Computed values

- pseudobrookite-type ferrous dititanate, (023) face, O-terminated, with O, O and O beneath: r2SCAN+U on-site magnetic moment μ of the outermost Fe atoms 3.39 μ_B
- GdAg₂Si₂ [I4/mmm, no. 139], (112) face, Si-terminated, with GdAg₂ beneath: r2SCAN meta-GGA on-site magnetic moment μ of the outermost Gd atoms 7.13 μ_B
- UTeSe [Pnma], (101) surface, ending in Te over U: r2SCAN+rVV10 on-site magnetic moment μ of the outermost U atoms 2.09 μ_B
- Cr₃Rh [Pm-3n, no. 223], (110) face, terminated by a half layer of Rh, with Cr beneath: r2SCAN meta-GGA on-site magnetic moment μ of the outermost Cr atoms 3.33 μ_B
- Ag₃MnSc₃S₈ [R-3m, no. 166], (0001) face, terminated by a half layer of Ag, with 4 S beneath: r2SCAN meta-GGA on-site magnetic moment μ of the outermost Mn atoms 3.12 μ_B
- MnCrF₄ [P2₁/c, no. 14], (010) face, F-terminated, with F and MnCr beneath: r2SCAN+U on-site magnetic moment μ of the outermost Mn atoms 4.18 μ_B, on-site magnetic moment μ of the outermost Cr atoms 3.10 μ_B
- Ag₂VF₆ [P4₂/mnm, no. 136], (101) face, Ag-terminated, with F beneath: r2SCAN+U on-site magnetic moment μ of the outermost V atoms 0.78 μ_B
- TiNb₃S₆ [P6₃22, no. 182], (10-10) face, terminated by a half layer of Nb₂S₄, with TiNb₂S₄ beneath: r2SCAN meta-GGA on-site magnetic moment μ of the outermost Ti atoms 0.09 μ_B
- FeMo3S4 [P-1], (100) surface, ending in Fe over S: r2SCAN meta-GGA on-site magnetic moment μ of the outermost Fe atoms 3.06 μ_B
- CoNiAl₂ [P4/mmm, no. 123], (100) face, terminated by a half layer of Al, with CoNi beneath: r2SCAN meta-GGA on-site magnetic moment μ of the outermost Co atoms 0.88 μ_B
- NbMnP [Pnma, no. 62], (001) face, Nb-terminated, with P beneath: r2SCAN meta-GGA on-site magnetic moment μ of the outermost Mn atoms 3.20 μ_B
- Ba₃Sc₂O₇ [I4/mmm, no. 139], (101) face, terminated by a half layer of Ba, with O, Ba and O beneath: r2SCAN meta-GGA on-site magnetic moment μ of the outermost O atoms 0.58 μ_B
- UOSe [P4/nmm], (001) surface, ending in Se over U: r2SCAN meta-GGA on-site magnetic moment μ of the outermost U atoms 1.79 μ_B
- CaVO₃ [R-3c, no. 167], (10-11) face, terminated by a half layer of CaO, with O beneath: r2SCAN meta-GGA on-site magnetic moment μ of the outermost V atoms 0.30 μ_B
- SrCu(SeO3)2 [C2/c], (100) surface, ending in O over Se: r2SCAN meta-GGA on-site magnetic moment μ of the outermost Cu atoms 0.66 μ_B
- SrLaCrO4 [I4mm], (110) surface, ending in half a plane of O over SrLaCrO2: r2SCAN+U on-site magnetic moment μ of the outermost Cr atoms 2.25 μ_B